amorphous InGaZnO4 of low density (5.24 g/cm³), O atom (bonded to 1 Ga and 2 Zn; 2.99 Å from the defect) at an O vacancy holding one H (charge +1; as H on metal; the missing O was bonded to 2 Ga and 1 Zn; nearest metals Ga at 1.7 Å, Ga at 1.8 Å, Zn at 3.4 Å, Ga at 3.9 Å and In at 3.9 Å)
functional: DFT (r2SCAN)
remark: not checked against measurements; a learned potential made the glass; without the cell's charged background, about 0.2 eV higher per unit of positive charge; with the core hole its sign may differ
initial-state contribution to the O 1s binding energy shift from the average over O atoms in the defect-free film: -0.20 eV
O 1s binding energy shift without final-state effects, relative to the same atom in the absence of the defect: -0.06 eV

amorphous mixed oxide of indium, gallium and zinc in the atomic proportions 3:1:1, O atom (bonded to 3 In and 1 Ga; 3.16 Å from the defect) at an O vacancy (charge 0; the missing O was bonded to 3 In and 1 Ga; nearest metals In at 1.7 Å, Ga at 1.7 Å, In at 2.6 Å, In at 2.8 Å and In at 3.5 Å)
functional: DFT (r2SCAN)
remark: not checked against measurements; a learned potential made the glass; with the core hole its sign may differ
initial-state contribution to the O 1s binding energy shift from the average over O atoms in the defect-free film: 0.20 eV
O 1s binding energy shift without final-state effects, relative to the same atom in the absence of the defect: -0.20 eV

amorphous In-Ga-Zn oxide (In:Ga:Zn = 1:3:2), O atom (bonded to 1 In, 1 Ga and 1 Zn; 3.99 Å from the defect) at interstitial H (charge +1; as a hydroxyl; nearest metals Ga at 2.3 Å, Zn at 2.7 Å, In at 2.7 Å, Ga at 2.9 Å and In at 2.9 Å)
functional: DFT (r2SCAN)
remark: not checked against measurements; a learned potential made the glass; without the cell's charged background, about 0.2 eV higher per unit of positive charge; with the core hole its sign may differ
initial-state contribution to the O 1s binding energy shift from the average over O atoms in the defect-free film: -0.03 eV
O 1s binding energy shift without final-state effects, relative to the same atom in the absence of the defect: 0.25 eV

amorphous mixed oxide of indium, gallium and zinc in the atomic proportions 5:1:6, O atom (bonded to 2 In, 1 Ga and 1 Zn; 3.15 Å from the defect) at an O vacancy (charge 0; the missing O was bonded to 4 In; nearest metals In at 1.5 Å, In at 2.1 Å, In at 2.2 Å, In at 2.6 Å and Zn at 3.7 Å)
functional: DFT (r2SCAN)
remark: not checked against measurements; a learned potential made the glass; with the core hole its sign may differ
initial-state contribution to the O 1s binding energy shift from the average over O atoms in the defect-free film: 0.08 eV
O 1s binding energy shift without final-state effects, relative to the same atom in the absence of the defect: -0.11 eV

amorphous oxide of In and Ga in the atomic ratio 1:1, O atom (bonded to 2 In and 1 Ga; 3.00 Å from the defect) at interstitial H (charge -1; as H on metal; nearest metals Ga at 1.7 Å, In at 2.0 Å, Ga at 2.7 Å, In at 3.3 Å and In at 3.3 Å)
functional: DFT (r2SCAN)
remark: not checked against measurements; a learned potential made the glass; usually not the lowest form at this charge; without the cell's charged background, about 0.2 eV higher per unit of positive charge; with the core hole its sign may differ
initial-state contribution to the O 1s binding energy shift from the average over O atoms in the defect-free film: -0.47 eV
O 1s binding energy shift without final-state effects, relative to the same atom in the absence of the defect: -0.04 eV

amorphous mixed oxide of indium, gallium and zinc in the atomic proportions 1:2:1, O atom (neighbours Ga at 1.85 Å (which has 4 O), Ga at 1.86 Å (5 O), In at 2.23 Å (6 O)), pristine, quenched model 1
functional: DFT (r2SCAN)
remark: not checked against measurements; a learned potential made the glass
initial-state contribution to the O 1s binding energy shift from the average over O atoms in the defect-free film: -0.21 eV

amorphous In-Ga-Zn oxide (In:Ga:Zn = 2:1:2), O atom (bonded to 4 Zn; 3.86 Å from the defect) at interstitial H (charge -1; as a hydroxyl; nearest metals Zn at 2.4 Å, In at 2.5 Å, Zn at 2.7 Å, Zn at 2.7 Å and In at 2.9 Å)
functional: DFT (r2SCAN)
remark: not checked against measurements; a learned potential made the glass; metals trap two of the electrons, and in HSE06 such forms are almost never as stable as charge +1; includes a lasting rearrangement of the glass; without the cell's charged background, about 0.2 eV higher per unit of positive charge; with the core hole its sign may differ
initial-state contribution to the O 1s binding energy shift from the average over O atoms in the defect-free film: -0.08 eV
O 1s binding energy shift without final-state effects, relative to the same atom in the absence of the defect: 0.09 eV

amorphous In2O3, O atom (bonded to 4 In; 2.40 Å from the defect) at interstitial H (charge -1; as H on metal; nearest metals In at 1.9 Å, In at 1.9 Å, In at 2.7 Å, In at 2.7 Å and In at 3.4 Å)
functional: DFT (r2SCAN)
remark: not checked against measurements; a learned potential made the glass; usually not the lowest form at this charge; includes a lasting rearrangement of the glass; without the cell's charged background, about 0.2 eV higher per unit of positive charge; with the core hole its sign may differ
initial-state contribution to the O 1s binding energy shift from the average over O atoms in the defect-free film: 0.40 eV
O 1s binding energy shift without final-state effects, relative to the same atom in the absence of the defect: -0.14 eV

amorphous mixed oxide of indium, gallium and zinc in the atomic proportions 1:1:2, O atom (bonded to 1 Ga and 2 Zn; 2.60 Å from the defect) at an O vacancy holding two H (charge 0; as two H on metals; the missing O was bonded to 2 In and 2 Zn; nearest metals Zn at 1.8 Å, In at 2.2 Å, In at 2.4 Å, Zn at 3.0 Å and Ga at 3.4 Å)
functional: DFT (r2SCAN)
remark: not checked against measurements; a learned potential made the glass; with the core hole its sign may differ
initial-state contribution to the O 1s binding energy shift from the average over O atoms in the defect-free film: -0.45 eV
O 1s binding energy shift without final-state effects, relative to the same atom in the absence of the defect: 0.13 eV

amorphous In-Ga-Zn oxide (In:Ga:Zn = 4:2:3), O atom (bonded to 4 In; 2.61 Å from the defect) at interstitial H (charge -1; as H on metal; nearest metals Zn at 1.8 Å, In at 1.9 Å, Zn at 3.0 Å, Zn at 3.1 Å and In at 3.2 Å)
functional: DFT (r2SCAN)
remark: not checked against measurements; a learned potential made the glass; usually not the lowest form at this charge; without the cell's charged background, about 0.2 eV higher per unit of positive charge; with the core hole its sign may differ
initial-state contribution to the O 1s binding energy shift from the average over O atoms in the defect-free film: 0.12 eV
O 1s binding energy shift without final-state effects, relative to the same atom in the absence of the defect: -0.23 eV

amorphous Ga2O3, O atom (bonded to 3 Ga; 1.43 Å from the defect) at an O vacancy (charge +2; the missing O was bonded to 3 Ga; nearest metals Ga at 1.9 Å, Ga at 2.1 Å, Ga at 2.3 Å, Ga at 3.0 Å and Ga at 3.1 Å)
functional: DFT (r2SCAN)
remark: not checked against measurements; a learned potential made the glass; includes a lasting rearrangement of the glass; without the cell's charged background, about 0.2 eV higher per unit of positive charge; with the core hole its sign may differ
initial-state contribution to the O 1s binding energy shift from the average over O atoms in the defect-free film: 0.41 eV
O 1s binding energy shift without final-state effects, relative to the same atom in the absence of the defect: 0.05 eV

amorphous mixed oxide of indium, gallium and zinc in the atomic proportions 1:3:6, O atom (bonded to 3 Ga; 2.92 Å from the defect) at an O vacancy holding one H (charge +1; as H on metal; the missing O was bonded to 1 Ga and 3 Zn; nearest metals Ga at 1.7 Å, Zn at 2.1 Å, Zn at 2.4 Å, Zn at 2.8 Å and Zn at 3.3 Å)
functional: DFT (r2SCAN)
remark: not checked against measurements; a learned potential made the glass; without the cell's charged background, about 0.2 eV higher per unit of positive charge; with the core hole its sign may differ
initial-state contribution to the O 1s binding energy shift from the average over O atoms in the defect-free film: 0.75 eV
O 1s binding energy shift without final-state effects, relative to the same atom in the absence of the defect: -0.01 eV

amorphous Ga-Zn oxide (Ga:Zn = 1:2), O atom (neighbours Ga at 1.86 Å (which has 4 O), Ga at 1.88 Å (4 O), Zn at 2.11 Å (4 O); 2.46 Å from the defect) at interstitial H (charge -1; as H on metal; nearest metals Zn at 1.6 Å, Zn at 1.8 Å, Ga at 2.8 Å, Ga at 2.9 Å and Ga at 3.1 Å)
functional: DFT (r2SCAN)
remark: not checked against measurements; a learned potential made the glass; usually not the lowest form at this charge; without the cell's charged background, about 0.2 eV higher per unit of positive charge; with the core hole its sign may differ
initial-state contribution to the O 1s binding energy shift from the average over O atoms in the defect-free film: -0.18 eV
O 1s binding energy shift without final-state effects, relative to the same atom in the absence of the defect: -0.57 eV

amorphous mixed oxide of indium, gallium and zinc in the atomic proportions 2:2:1, O atom (bonded to 1 In, 1 Ga and 1 Zn; 3.74 Å from the defect) at interstitial H (charge -1; as a hydroxyl; nearest metals Ga at 2.3 Å, In at 2.7 Å, Ga at 2.9 Å, In at 2.9 Å and Ga at 2.9 Å)
functional: DFT (r2SCAN)
remark: not checked against measurements; a learned potential made the glass; metals trap two of the electrons, and in HSE06 such forms are almost never as stable as charge +1; without the cell's charged background, about 0.2 eV higher per unit of positive charge; with the core hole its sign may differ
initial-state contribution to the O 1s binding energy shift from the average over O atoms in the defect-free film: 0.00 eV
O 1s binding energy shift without final-state effects, relative to the same atom in the absence of the defect: 0.11 eV

amorphous mixed oxide of indium, gallium and zinc in the atomic proportions 10:1:1, O atom (bonded to 2 In and 1 Ga; 3.20 Å from the defect) at interstitial H (charge +1; as a hydroxyl; nearest metals In at 2.6 Å, In at 2.6 Å, In at 3.0 Å, In at 3.1 Å and In at 3.2 Å)
functional: DFT (r2SCAN)
remark: not checked against measurements; a learned potential made the glass; includes a lasting rearrangement of the glass; without the cell's charged background, about 0.2 eV higher per unit of positive charge; with the core hole its sign may differ
initial-state contribution to the O 1s binding energy shift from the average over O atoms in the defect-free film: -0.04 eV
O 1s binding energy shift without final-state effects, relative to the same atom in the absence of the defect: -0.04 eV

amorphous oxide of In and Ga in the atomic ratio 1:2, O atom (bonded to 1 In and 3 Ga; to 3 Ga without the defect; 2.43 Å from the defect) at an O vacancy holding one H (charge -1; as H on metal; the missing O was bonded to 4 Ga; nearest metals Ga at 1.7 Å, Ga at 2.0 Å, Ga at 2.2 Å, Ga at 2.2 Å and Ga at 3.3 Å)
functional: DFT (r2SCAN)
remark: not checked against measurements; a learned potential made the glass; it may ionize in a larger cell; metals trap two of the electrons, and in HSE06 such forms are almost never as stable as charge +1; without the cell's charged background, about 0.2 eV higher per unit of positive charge; with the core hole its sign may differ
initial-state contribution to the O 1s binding energy shift from the average over O atoms in the defect-free film: 0.44 eV
O 1s binding energy shift without final-state effects, relative to the same atom in the absence of the defect: 0.35 eV

amorphous In-Ga-Zn oxide (In:Ga:Zn = 5:1:3), O atom (bonded to 2 In and 2 Zn; 3.24 Å from the defect) at an O vacancy (charge 0; the missing O was bonded to 2 In and 1 Zn; nearest metals In at 1.4 Å, In at 2.1 Å, Zn at 2.2 Å, In at 3.2 Å and Zn at 3.3 Å)
functional: DFT (r2SCAN)
remark: not checked against measurements; a learned potential made the glass; with the core hole its sign may differ
initial-state contribution to the O 1s binding energy shift from the average over O atoms in the defect-free film: -0.42 eV
O 1s binding energy shift without final-state effects, relative to the same atom in the absence of the defect: -0.01 eV

amorphous oxide of In and Zn in the atomic ratio 2:1, O atom (bonded to 4 In; to 3 In without the defect; 2.63 Å from the defect) at an O vacancy holding two H (charge 0; as two H on metals; the missing O was bonded to 4 In; nearest metals In at 2.1 Å, In at 2.2 Å, In at 2.7 Å, In at 3.0 Å and In at 3.5 Å)
functional: DFT (r2SCAN)
remark: not checked against measurements; a learned potential made the glass; the structure isn't a minimum in HSE06; with the core hole its sign may differ
initial-state contribution to the O 1s binding energy shift from the average over O atoms in the defect-free film: -0.06 eV
O 1s binding energy shift without final-state effects, relative to the same atom in the absence of the defect: 0.13 eV

amorphous oxide of In and Zn in the atomic ratio 5:1, O atom (bonded to 3 In and 1 Zn; 3.96 Å from the defect) at an O vacancy (charge +2; the missing O was bonded to 4 In; nearest metals In at 2.1 Å, In at 2.2 Å, In at 2.4 Å, In at 2.8 Å and In at 3.6 Å)
functional: DFT (r2SCAN)
remark: not checked against measurements; a learned potential made the glass; without the cell's charged background, about 0.2 eV higher per unit of positive charge; with the core hole its sign may differ
initial-state contribution to the O 1s binding energy shift from the average over O atoms in the defect-free film: 0.25 eV
O 1s binding energy shift without final-state effects, relative to the same atom in the absence of the defect: -0.30 eV

amorphous Ga-Zn oxide (Ga:Zn = 1:5), O atom (bonded to 3 Zn; 3.25 Å from the defect) at interstitial H (charge -1; as H on metal; nearest metals Zn at 1.6 Å, Zn at 1.7 Å, Zn at 2.2 Å, Zn at 2.8 Å and Zn at 3.2 Å)
functional: DFT (r2SCAN)
remark: not checked against measurements; a learned potential made the glass; usually not the lowest form at this charge; includes a lasting rearrangement of the glass; without the cell's charged background, about 0.2 eV higher per unit of positive charge; with the core hole its sign may differ
initial-state contribution to the O 1s binding energy shift from the average over O atoms in the defect-free film: -0.94 eV
O 1s binding energy shift without final-state effects, relative to the same atom in the absence of the defect: -0.22 eV

amorphous mixed oxide of indium, gallium and zinc in the atomic proportions 3:1:2, O atom (bonded to 3 In; 3.98 Å from the defect) at interstitial H (charge -1; as a hydroxyl; nearest metals In at 2.7 Å, In at 2.8 Å, In at 2.8 Å, Ga at 2.9 Å and Zn at 3.3 Å)
functional: DFT (r2SCAN)
remark: not checked against measurements; a learned potential made the glass; it may ionize in a larger cell; metals trap two of the electrons, and in HSE06 such forms are almost never as stable as charge +1; without the cell's charged background, about 0.2 eV higher per unit of positive charge; with the core hole its sign may differ
initial-state contribution to the O 1s binding energy shift from the average over O atoms in the defect-free film: -0.17 eV
O 1s binding energy shift without final-state effects, relative to the same atom in the absence of the defect: -0.09 eV

amorphous mixed oxide of indium, gallium and zinc in the atomic proportions 1:1:4, O atom (bonded to 1 In and 3 Zn; 2.84 Å from the defect) at interstitial H (charge -1; as a hydroxyl; nearest metals Ga at 2.5 Å, Zn at 2.6 Å, Zn at 2.6 Å, In at 2.6 Å and Zn at 2.7 Å)
functional: DFT (r2SCAN)
remark: not checked against measurements; a learned potential made the glass; it may ionize in a larger cell; metals trap two of the electrons, and in HSE06 such forms are almost never as stable as charge +1; without the cell's charged background, about 0.2 eV higher per unit of positive charge; with the core hole its sign may differ
initial-state contribution to the O 1s binding energy shift from the average over O atoms in the defect-free film: -0.26 eV
O 1s binding energy shift without final-state effects, relative to the same atom in the absence of the defect: 0.12 eV

amorphous oxide of In and Zn in the atomic ratio 1:2, O atom (bonded to 3 In and 1 Zn; 2.43 Å from the defect) at an O vacancy holding two H (charge +2; as one H on metal and a hydroxyl; the missing O was bonded to 2 In and 2 Zn; nearest metals Zn at 2.0 Å, In at 2.1 Å, In at 2.6 Å, Zn at 3.0 Å and Zn at 3.0 Å)
functional: DFT (r2SCAN)
remark: not checked against measurements; a learned potential made the glass; without the cell's charged background, about 0.2 eV higher per unit of positive charge; with the core hole its sign may differ
initial-state contribution to the O 1s binding energy shift from the average over O atoms in the defect-free film: 0.44 eV
O 1s binding energy shift without final-state effects, relative to the same atom in the absence of the defect: 0.45 eV

amorphous oxide of In and Zn in the atomic ratio 1:5, O atom (neighbours Zn at 1.94 Å (which has 4 O), Zn at 1.95 Å (4 O), Zn at 1.97 Å (3 O), Zn at 2.01 Å (3 O); 2.65 Å from the defect) at an O vacancy (charge 0; the missing O was bonded to 4 Zn; nearest metals Zn at 1.5 Å, Zn at 1.8 Å, Zn at 2.0 Å, Zn at 2.4 Å and Zn at 3.2 Å)
functional: DFT (r2SCAN)
remark: not checked against measurements; a learned potential made the glass; with the core hole its sign may differ
initial-state contribution to the O 1s binding energy shift from the average over O atoms in the defect-free film: 0.25 eV
O 1s binding energy shift without final-state effects, relative to the same atom in the absence of the defect: 0.18 eV